DFT results

| Formula | Method | Remark | D_0 [eV] |
|---|---|---|---|
| H atom loss from gaseous GaH₃(OH₂) to form GaH₂(OH₂) | B2GP-PLYP-D3(BJ)//ωB97X-D3(BJ) | not checked against measurements | 3.45 |
| dissociation of gaseous MgCl(SH) into MgCl and SH | r²SCAN-D4//ωB97X-D3(BJ) | not checked against measurements | 3.42 |